Formula & Symmetry & Case & Functional & Remark & Ionization potential (IP) [eV] \\
\hline
monoclinic Sr2CaI6 & C2/m, monoclinic & sheet, 1L & LDA & - & 7.02 \\
In4PAsSb2 & P3m1 & (11-20) surface, 4.4 Å film & r2SCAN & - & 5.41 \\
Ag2HgGeSe2Te2 & Fmm2 & (110) surface, 6.1 Å film & HSE06 & doubtful: the cells may differ in a second way, such as a distortion that only some of them made, so their differences needn't come from the stated change & 5.88 \\
Ruddlesden–Popper NaLaTiO4(100) surface & - & 7.5 Å thick film & r2SCAN+D3(BJ) & - & 5.23 \\